First-principles data

rev-vdW-DF2 gives Rh–(cyclic CCHCHCHCH) fragment on the Rh(111) surface a sum of net atomic Bader charges over the adsorbate of -0.17 e, a change in work function due to adsorption of one adsorbate per 1.01 nm² of -0.98 eV and a highest harmonic vibrational frequency of the adsorbate of 3096 cm-1.
rev-vdW-DF2 gives Si/Ti-terminated Ti5Si3(0001) with adsorbed CH3C (remark: the program warned about an electronic state) a sum of net atomic Bader charges over the adsorbate of -1.23 e, a change in work function due to adsorption of one adsorbate per 1.44 nm² of -0.21 eV and a highest harmonic vibrational frequency of the adsorbate of 2981 cm-1.
r²SCAN+rVV10 predicts that SiH3(NiPr2) adsorbate on an unpassivated Si0.5Ge0.5(100) substrate, p(2×2) buckled-dimer reconstruction (non-dissociative adsorption, θ = 0.82 nm⁻²) (remark: one random arrangement of the alloy) has an adsorbate charge state from Bader charge analysis (net charge, electron gain negative) of -0.03 e and a vacuum level shift ΔE_vac due to adsorption of -1.00 eV.
rev-vdW-DF2 gives CHCC on Ru(10-11) a sum of net atomic Bader charges over the adsorbate of -0.90 e, a change in work function due to adsorption of one adsorbate per 0.93 nm² of -0.21 eV and a highest harmonic vibrational frequency of the adsorbate of 3032 cm-1.
r²SCAN+rVV10 gives WF6 adsorbed on fluorinated monoclinic HfO2(-111), with 18.3 F per nm² (coverage 0.76 per nm², intact) (remark: the surface is metastable, as it has a lower form; a bond of the surface opens) an adsorbate charge state from Bader charge analysis (net charge, electron gain negative) of 0.02 e and a vacuum level shift ΔE_vac due to adsorption of -0.52 eV.
rev-vdW-DF2 gives C atom adsorbed on Ir(111) at a CH precoverage of 7.8 nm⁻² (slab cell with a surface area of 1.03 nm²) a sum of net atomic Bader charges over the adsorbate of -0.46 e, a work function change upon adsorption, ΔΦ of 0.00 eV and a highest harmonic vibrational frequency of the adsorbate of 622 cm-1.
rev-vdW-DF2 gives CH3CH2CH2CH adsorbed on Co/Si-terminated CoSi(100) a sum of net atomic Bader charges over the adsorbate of -0.78 e, a change in work function due to adsorption of one adsorbate per 1.17 nm² of -0.50 eV and a highest harmonic vibrational frequency of the adsorbate of 3016 cm-1.
rev-vdW-DF2 gives Ti(N(CH3)2)Cl2 adsorbed on Si/Ti-terminated C54-TiSi2(131) (axes a < b < c) a sum of net atomic Bader charges over the adsorbate of -0.17 e, a change in work function due to adsorption of one adsorbate per 1.11 nm² of 0.04 eV and a highest harmonic vibrational frequency of the adsorbate of 2988 cm-1.
rev-vdW-DF2 predicts that CH3CHCH adsorbed on N-terminated ε-TaN(10-11) has a sum of net atomic Bader charges over the adsorbate of -1.18 e, a change in work function due to adsorption of one adsorbate per 1.12 nm² of -0.45 eV and a highest harmonic vibrational frequency of the adsorbate of 3051 cm-1.
r²SCAN+rVV10 predicts that EtOH adsorbed on hydroxylated bixbyite In2O3(111), with 3.4 bridging OH per nm² (non-dissociative adsorption, θ = 0.56 nm⁻²) has an adsorbate charge state from Bader charge analysis (net charge, electron gain negative) of 0.00 e and a vacuum level shift ΔE_vac due to adsorption of -0.16 eV.
r²SCAN+rVV10 predicts that Sn(NMe2)4 adsorbed on bare α-quartz SiO2(0001), closed by siloxane bridges (coverage 0.70 per nm², intact) has an adsorbate charge state from Bader charge analysis (net charge, electron gain negative) of 0.04 e and a vacuum level shift ΔE_vac due to adsorption of -0.30 eV.
rev-vdW-DF2 gives BC on Mo(110) a sum of net atomic Bader charges over the adsorbate of -1.32 e, a change in work function due to adsorption of one adsorbate per 1.12 nm² of 0.16 eV and a highest harmonic vibrational frequency of the adsorbate of 1186 cm-1.
r²SCAN+rVV10 predicts that SiH2Cl2 adsorbed on the clean InP(110) surface (non-dissociative adsorption, θ = 0.68 nm⁻²) (remark: at best metastable, as a reacted form is lower in r2SCAN+rVV10) has an adsorbate charge state from Bader charge analysis (net charge, electron gain negative) of -0.15 e and a vacuum level shift ΔE_vac due to adsorption of 0.11 eV.
rev-vdW-DF2 gives Mo(PF3)3 adsorbed on Mo/N-terminated β-Mo2N(001) a sum of net atomic Bader charges over the adsorbate of -0.58 e, a change in work function due to adsorption of one adsorbate per 1.62 nm² of 0.96 eV and a highest harmonic vibrational frequency of the adsorbate of 833 cm-1.
r²SCAN+rVV10 predicts that adsorbed HF on a bare monoclinic WO3 (001) surface (non-dissociative adsorption, θ = 0.92 nm⁻²) has an adsorbate charge state from Bader charge analysis (net charge, electron gain negative) of -0.01 e and a vacuum level shift ΔE_vac due to adsorption of -0.01 eV.
r²SCAN+rVV10 predicts that AsMe3 adsorbed on hydroxylated α-Al2O3(0001), with 15.3 bridging OH per nm² (non-dissociative adsorption, θ = 0.73 nm⁻²) has an adsorbate charge state from Bader charge analysis (net charge, electron gain negative) of 0.04 e and a vacuum level shift ΔE_vac due to adsorption of -0.16 eV.
rev-vdW-DF2 gives cyclic C(CH2CH3)CH2CH2CH2CH2 adsorbed on Al-terminated RuAl(100) a sum of net atomic Bader charges over the adsorbate of -0.86 e, a change in work function due to adsorption of one adsorbate per 1.07 nm² of 0.06 eV and a highest harmonic vibrational frequency of the adsorbate of 2999 cm-1.
r²SCAN+rVV10 predicts that Si(OEt)4 adsorbed on bare rutile TiO2(110) (coverage 0.87 per nm², intact) (remark: at best metastable, as a reacted form is lower in r2SCAN+rVV10) has an adsorbate charge state from Bader charge analysis (net charge, electron gain negative) of 0.10 e and a vacuum level shift ΔE_vac due to adsorption of -1.05 eV.
rev-vdW-DF2 gives SiClI adsorbed on the (111) facet of CoSi2 with Si as the terminating layer a sum of net atomic Bader charges over the adsorbate of 0.01 e, a change in work function due to adsorption of one adsorbate per 1.12 nm² of -0.01 eV and a highest harmonic vibrational frequency of the adsorbate of 506 cm-1.
r²SCAN+rVV10 gives HfCl4 adsorbed on Si(100)-(2×1), with one OH and one H on each dimer, and every OH on the same side of the row (coverage 0.85 per nm², intact) an adsorbate charge state from Bader charge analysis (net charge, electron gain negative) of -0.06 e and a vacuum level shift ΔE_vac due to adsorption of 1.23 eV.
r²SCAN+rVV10 predicts that AlMe2Cl on the clean, unpassivated AlN(10-10) surface (non-dissociative adsorption, θ = 1.08 nm⁻²) (remark: at best metastable, as a reacted form is lower in r2SCAN+rVV10) has an adsorbate charge state from Bader charge analysis (net charge, electron gain negative) of -0.04 e and a vacuum level shift ΔE_vac due to adsorption of -0.22 eV.
rev-vdW-DF2 predicts that atomic Ni adsorbed on Ni/Si-terminated NiSi(111) has a sum of net atomic Bader charges over the adsorbate of -0.32 e, a change in work function due to adsorption of one adsorbate per 1.16 nm² of 0.00 eV and a highest harmonic vibrational frequency of the adsorbate of 222 cm-1.
r²SCAN+rVV10 predicts that ZrCl4 on the clean wurtzite ZnO(10-10) surface (non-dissociative adsorption, θ = 0.75 nm⁻²) has an adsorbate charge state from Bader charge analysis (net charge, electron gain negative) of -0.07 e and a vacuum level shift ΔE_vac due to adsorption of 0.39 eV.
rev-vdW-DF2 predicts that adsorbed atomic C on Si-terminated Mo5Si3(110) has a sum of net atomic Bader charges over the adsorbate of -1.40 e, a change in work function due to adsorption of one adsorbate per 1.01 nm² of 0.10 eV and a highest harmonic vibrational frequency of the adsorbate of 601 cm-1.
rev-vdW-DF2 gives CH3CCH2 adsorbed on Co(0001) (remark: some starts fell apart, so it may be short-lived) a sum of net atomic Bader charges over the adsorbate of -0.50 e, a change in work function due to adsorption of one adsorbate per 0.85 nm² of -0.71 eV and a highest harmonic vibrational frequency of the adsorbate of 2966 cm-1.
rev-vdW-DF2 predicts that OCFO on Cu(111) has a sum of net atomic Bader charges over the adsorbate of -0.70 e, a change in work function due to adsorption of one adsorbate per 0.9 nm² of 0.56 eV and a highest harmonic vibrational frequency of the adsorbate of 1578 cm-1.
rev-vdW-DF2 predicts that Ti(N(CH3)2)2(HCl)(NH2) adsorbed on N/Ti-terminated TiN(100) (remark: some starts fell apart, so it may be short-lived) has a sum of net atomic Bader charges over the adsorbate of -0.24 e, a change in work function due to adsorption of one adsorbate per 1.07 nm² of -0.56 eV and a highest harmonic vibrational frequency of the adsorbate of 3429 cm-1.
rev-vdW-DF2 predicts that Hf(HN(CH3)2)(N(CH3)2)2(NH2) adsorbed on Hf/N-terminated HfN(100) (remark: the program warned about an electronic state) has a sum of net atomic Bader charges over the adsorbate of -0.39 e, a change in work function due to adsorption of one adsorbate per 1.54 nm² of -0.84 eV and a highest harmonic vibrational frequency of the adsorbate of 3400 cm-1.
rev-vdW-DF2 gives SiCl3 adsorbed on Si-terminated tetragonal MoSi2(112) precovered with 7.3 N per nm² (1.24 nm² cell) (remark: the surface itself rearranges; the layer rearranges into a lower form than its reference; may include a further rebuilding of the surface) a sum of net atomic Bader charges over the adsorbate of -0.24 e, a work function change upon adsorption, ΔΦ of 0.25 eV and a highest harmonic vibrational frequency of the adsorbate of 546 cm-1.
rev-vdW-DF2 gives Cu(hfac)2 adsorbed on Al-terminated θ-CuAl2(001) precovered with 3.8 C2H5 per nm² (1.83 nm² cell, hfac: hexafluoroacetylacetonate) (remark: the surface itself rearranges) a sum of net atomic Bader charges over the adsorbate of -4.97 e, a work function change upon adsorption, ΔΦ of 0.44 eV and a highest harmonic vibrational frequency of the adsorbate of 3131 cm-1.
r²SCAN+rVV10 gives HCl adsorbate on OH/NH-terminated β-Si3N4(0001) (6.0 OH nm⁻², 6.0 NH nm⁻²) (non-dissociative adsorption, θ = 0.67 nm⁻²) (remark: the surface is metastable, as it has a lower form) an adsorbate charge state from Bader charge analysis (net charge, electron gain negative) of -0.02 e and a vacuum level shift ΔE_vac due to adsorption of 0.08 eV.
rev-vdW-DF2 predicts that Al/Rh-terminated RhAl(110) with adsorbed Rh(CH3)F5 (remark: some starts fell apart, so it may be short-lived) has a sum of net atomic Bader charges over the adsorbate of -1.84 e, a change in work function due to adsorption of one adsorbate per 1.01 nm² of 1.41 eV and a highest harmonic vibrational frequency of the adsorbate of 3077 cm-1.